Computed values

DFT-PBEsol gives the point defect Co_Si (site 3 of 7) in Si7 Sn5 [Pmm2] (1 out of 14) (remark: doubtful) a net spin moment of the cell of 0.120 μB and a largest spin moment on one atom of 0.088 μB.
DFT-r2SCAN gives Au4Mg2SiGeS6Se2 [Cm] a formation energy of -0.52 eV per atom.
HSEsol gives Cd1 Cu2 Ga2 S6 Zn1 [P1] a calculated band gap of 1.69 eV.
PET-OMat-S (machine-learned potential) predicts that an isolated sheet of orthorhombic PdS2 (1 layer thick) (remark: doubtful: it includes the strain energy of another functional's geometry) has a formation energy of -0.31 eV per atom.
r²SCAN+rVV10 predicts that the Ga3 Mg1 Ni4 (10-10) surface [R-3m] (5.9 Å thin film) has a work function of 4.24 eV.
DFT-r2SCAN gives a thin film exposing the (110) face of Cu1 K2 O2 (~11 Å thick, indexed on the ordered crystal's axes, outermost Cu replaced by Hg) a net magnetic moment of 0.10 μB per atom.
DFT-HSE06 predicts that As2 Ca1 Cu2 Sr1 [P-3m1] has a calculated widest gap near the Fermi level of 0.539 eV and a calculated gap between filled and empty levels of 0.539 eV.
DFT-r2SCAN predicts that the point defect N_C in C1 Sc2 [P-3m1] (1 out of 9) has a density of states within about 0.4 eV of the Fermi level of 0.763 states/eV per atom.
DFT-r2SCAN predicts that the neutral point defect Ru_i in Ir1 La8 Pt2 Ru1 [P2/m] (vs. pure elements, 24 atoms/cell) has a formation energy of -0.35 eV.
r²SCAN+D3(BJ) predicts that the point defect Ag_In in Au1 In1 Mg1 [F-43m] (1 out of 16) has a density of states within about 0.4 eV of the Fermi level of 0.399 states/eV per atom.
DFT-r2SCAN predicts that the point defect W_Ta in L12 TaIr3 (1 out of 8) has a lattice constant a of 3.901 Å, a mean distance from the doped site to its 12 nearest neighbours of 2.737 Å and a change in volume per atom of -0.264 %.
HISS+SOC gives the Cs1 Te1 Tl1 (11-20) surface [P3m1] (7.5 Å thin film) a calculated band gap of 1.55 eV.
DFT (LDA) gives the point defect P_S (site 4 of 4) in S4 Ta1 W1 [R3m] (1 out of 16) a density of states within about 0.4 eV of the Fermi level of 0.344 states/eV per atom.
DFT-r2SCAN predicts that the Cu2 S3 Si1 (010) surface [Imm2] (10.8 Å thin film) has an electron affinity of 4.20 eV.
DFT-HSE06 predicts that the Cd1 Mg1 O6 Zn4 (100) surface [C2/m] (6.5 Å thin film) has an ionization potential of 6.13 eV.
r²SCAN+rVV10 predicts that an isolated sheet of As1 Mn1 Se4 has a density of states within about 0.4 eV of the Fermi level of 0.286 states/eV per atom, a spin polarisation near the Fermi level of 5.65 % and a largest spin moment on one atom of 3.127 μB.
PET-MAD-S 1.6 (machine-learned potential) predicts that Ba1 Po4 Sr3 [Pm-3m] has a shear modulus (Hill average) of 18.60 GPa, a Young's modulus (Hill average) of 46.90 GPa, a highest zone-centre vibration of the computed cell of 115.5 cm⁻¹, an energy of mixing from BaPo and SrPo in the Fm-3m structure of 20.02 meV/atom, a Poisson's ratio (Hill average) of 0.261 and a longitudinal speed of sound in a polycrystal of 3.040 km/s.
DFT-HSE06 gives the C1 N1 Ta1 W1 (11-20) surface [P-6m2] (4.4 Å thin film) a density of states within about 0.2 eV of the Fermi level of 0.553 states/eV per atom.
PET-OMAD-S (machine-learned potential) gives MgZn2SnSe4 [I-42m] a formation energy of -0.61 eV per atom.
DFT-r2SCAN gives a neutral Si vacancy in Zr4SiC2 [P21/m] (28-atom cell) a mean outward shift of the defect site's first shell of neighbours of -0.083 Å and a largest shift of a host atom of 0.221 Å.
r²SCAN-L predicts that the neutral point defect Sc_Mg in Al1 Mg1 Ru4 Sc2 [P4/mmm] (32 atoms/cell) has a density of states within about 0.4 eV of the Fermi level of 0.952 states/eV per atom.
DFT-r2SCAN gives a neutral S-on-Se antisite (site 2 of 4) in Pb8SSe7 [Pmmm] (32-atom cell, from the pure elements) a formation energy of 0.02 eV.
DFT-r2SCAN gives Ir2 La2 Pt4 Zn1 [C2/m] a formation energy of -0.72 eV per atom.
DFT-r2SCAN gives the H5 Ni1 Sr2 (100) surface [I4mm] (5.2 Å thin film) a surface energy of 0.75 J/m².
DFT-PBEsol gives Au2 Ba1 Mg2 [I4/mmm] a density of states within about 0.4 eV of the Fermi level of 0.513 states/eV per atom.
HSE12 predicts that the AlB2-type YB2 (10-11) surface [P6/mmm] (20.5 Å thin film) has a density of states within about 0.2 eV of the Fermi level of 0.197 states/eV per atom.
DFT-HSE06 predicts that Ga1 Mg2 Mn1 N4 [Pmn21] has a calculated widest gap near the Fermi level of 1.600 eV, a calculated gap between filled and empty levels of 1.600 eV and a largest spin moment on one atom of 1.897 μB.
DFT-r2SCAN gives the neutral point defect Au_V (site 2 of 3) in Au1 V5 [Cmmm] (in the gold-rich limit, using a cell of 24 atoms) a formation energy of 0.37 eV.
WC gives the neutral point defect V_Sb (site 1 of 3) in Al3 Ga1 In2 Sb6 [P-4m2] (vs. pure elements, 24 atoms/cell) (remark: doubtful: it includes the strain energy of another functional's geometry) a formation energy of 2.52 eV.
DFT-r2SCAN predicts that the point defect Zn_Al (site 1 of 5) in Al5 As2 Ga1 P4 [P3m1] (5% Zn-doped) has a lattice constant a of 3.909 Å, a lattice constant c of 19.27 Å, a mean distance from the doped site to its 4 nearest neighbours of 2.416 Å and a change in volume per atom of -0.124 %.
LAK gives the half-Heusler ScNiSb (110) surface (12.8 Å thin film) a calculated smallest direct gap of 0.234 eV.
DFT-r2SCAN predicts that the neutral point defect V_Na in H6 Lu1 Na1 Ru1 [F-43m] (36 atoms/cell) has a mean outward shift of the defect site's first shell of neighbours of 0.025 Å and a largest shift of a host atom of 0.026 Å.